ordered NbAs0.5P0.5 (Imm2) was studied in optB88-vdW (remark: doubtful), where its density of states within about 0.2 eV of the Fermi level equals 0.208 states/eV per atom and its mean Fermi velocity equals 2.921 10⁵ m/s.

the NiAs-type IrSn(11-20) surface (d_slab = 4.0 Å) was studied in GGA-PBE (remark: doubtful), where its density of states within about 0.2 eV of the Fermi level equals 0.984 states/eV per atom.

Within GGA-PBEsol, the IrNiSi2Ti2(100) surface (Pmn21) (d_slab = 5.6 Å) is found to have a density of states within about 0.2 eV of the Fermi level of 1.050 states/eV per atom.

the carborundum(10-10) surface (P63/mmc) (d_slab = 12.4 Å) was studied in PBE+D3, where its density of states within about 0.2 eV of the Fermi level equals 0.366 states/eV per atom.

Within optB86b-vdW, the Ge2HfSi4Ta2(001) surface (C222) (d_slab = 6.7 Å) is found to have a density of states within about 0.2 eV of the Fermi level of 0.872 states/eV per atom.

the AlCu2Ti(110) surface (P4mm) (d_slab = 8.3 Å) was studied in GGA-PBE, where its density of states within about 0.2 eV of the Fermi level equals 0.888 states/eV per atom.

Within GGA-PBEsol, Al4CuRu (I422) is found to have a density of states within about 0.2 eV of the Fermi level of 0.495 states/eV per atom.

Within GGA-PBEsol, the diantimony tritelluride(010) surface (Immm) (d_slab = 9.4 Å) (remark: doubtful) is found to have a density of states within about 0.2 eV of the Fermi level of 0.424 states/eV per atom.